Calculated properties

With r²SCAN, we obtain for B4TiU in P6/mmm, hexagonal a ρ of 9.29 g/cm3, a decomposition energy (negative if stable) of -7 meV/atom, an E_coh of 6.68 eV per atom and a DOS(E_F) of 0.45 per eV per atom.

With GW (G0W0 from r2SCAN), we obtain for InAl3P4 in R3m (start: r²SCAN) a calculated electronic band gap of 2.1 eV.

Calculations on AlScSe3 in Ama2, orthorhombic with HSE06+D3 yield a calculated electronic band gap of 2.3 eV.

With r2SCAN+rVV10, we obtain for BaHg2Mg in P4/mmm, tetragonal a mean atomic volume of 27 Å3/atom.